Calculated properties

Crystal, Theory, Remark, Result
gas-phase reaction TaH5 + H2S → TaH4(SH) + H2, CCSD(T)//PBE0-D3(BJ), not checked against measurements; the reactants first form a complex; the barrier from the reactants' complex may be much higher, "ΔH‡ (298 K), one step, relative to separated reactants -13.0 kJ/mol"
gas-phase reaction TaCl4(NEtMe) → TaHCl4 + MeN=CHMe, PBE0-D3(BJ), not checked against measurements; the saddle lies below the separated products, "ΔH^‡(298 K), single step 158.9 kJ/mol; entropy change from reactants to transition state at 298 K and 1 bar, one step -14 J/(mol K)"